Calculated properties

Calculations on M'-type LuO₄Ta (-1% uniaxial deformation along [010]) with GGA-PBEsol yield an electron effective mass of 1.86 m_0.
With GGA-PBE, we obtain for O₆Pb₂SnTi (space group P4/mmm) (remark: doubtful) an electron effective mass of 0.73 m_0.
Calculations on O₂Ti (space group Fd3̄m) ((110) in-plane biaxial strain of -0.75%) with GGA-PBEsol yield an electron effective mass of 0.92 m_0. In the lab, unstrained O2Ti (anatase, I41/amd) shows an electron mass of 1 m_e (smallest effective mass, slightly oxygen-deficient).
Calculations on La₂O₇Ti₂ (space group Cmc2₁) (-3.6% uniaxial deformation along [010]) with WC yield an electron effective mass of 1.37 m_0.
Calculations on Ga2AlAs3 (space group Imm2) with GLLB-SC yield an electron effective mass of 0.08 m_0.
With GGA-PBE, we obtain for GeO₆Si₂ (space group C222) (uniaxial [010] strain of +1.5%, laterally clamped) an electron effective mass of 0.54 m_0.
With GGA-PBE, we obtain for Cd₃S₅Zn₂ (space group R3m) (-1% uniaxial deformation along [112̄0]) an electron effective mass of 0.14 m_0.
Calculations on CaClF (space group P6₃/mmc) (+1.5% uniaxial deformation along [11̄00]) with PBE+D3 yield an electron effective mass of 0.56 m_0.
Calculations on KBiO2 (space group R-3m) with rev-vdW-DF2 yield an electron effective mass of 0.35 m_0.
Calculations on HfO2 (space group Pca21) (+1.6% biaxial strain in the (010) plane) with WC (remark: doubtful) yield an electron effective mass of 1.71 m_0.
Calculations on AlGaIn₄N₆ (space group Cm) with LAK yield an electron effective mass of 0.13 m_0.
Calculations on Al₃As₂Sb (space group Imm2) with rSCAN yield an electron effective mass of 0.34 m_0.
Calculations on Mo4SSe7 (space group Pm) (+3% biaxial strain in the (001) plane) with DFT-LDA yield an electron effective mass of 0.65 m_0.
With WC, we obtain for LiVF3 (space group R-3) (-1% biaxial strain in the (0001) plane) (remark: doubtful) an electron effective mass of 4.72 m_0.
Calculations on KLaO₆Zr₂ (space group I4̄2m) ((100)-plane biaxial strain: +4.5%, cell clamped out of plane) with GGA-PBE yield an electron effective mass of 2.50 m_0.
With GGA-PBE, we obtain for Hf₃O₈Zr (space group P4̄2m) ((001)-plane biaxial strain: -2.25%, cell clamped out of plane) an electron effective mass of 1.02 m_0.
With PBEsol+D3(BJ), we obtain for Ba₂O₅Sb₂ (space group P2₁/c) ((001) in-plane biaxial strain of +2%) an electron effective mass of 0.52 m_0.
With PBE+D3(BJ), we obtain for In₄S₃Se (space group P3̄m1) ((0001) in-plane biaxial strain of +1%) an electron effective mass of 0.11 m_0.
With GGA-PBE, we obtain for CdMgO₄Zn₂ (space group P3m1) ((0001) in-plane biaxial strain of -1%) an electron effective mass of 0.15 m_0.
Calculations on BiCu₂GaSe₄ (space group I4̄) with GGA-PBEsol (remark: doubtful) yield an electron effective mass of 0.32 m_0.
Calculations on InS (space group C2/m) ((001) in-plane biaxial strain of -1%) with r2SCAN+rVV10 yield an electron effective mass of 0.33 m_0. In the lab, unstrained InS (orthorhombic, Pnnm) shows an electron mass of 0.4 m_e.
With revTPSS, we obtain for MgCd4Zn3O8 (space group Pm) (+2.4% uniaxial strain along [001]) (remark: doubtful: the gap is so narrow that the bands may be inverted) an electron effective mass of 0.07 m_0.
Calculations on As₂Br₃Ca₆Cl₃ (space group Pmmm) ((001) in-plane biaxial strain of -3%) with GGA-PBEsol yield an electron effective mass of 0.35 m_0.
With GFN1-xTB (tight binding), we obtain for alpha-N₄Si₃ (shear strain of +1.5% between the [11̄00] and [0001] directions) an electron effective mass of 0.85 m_0. Experiment gives N4Si3 (amorphous) an electron mass of 0.5 m_e (film, approximate value).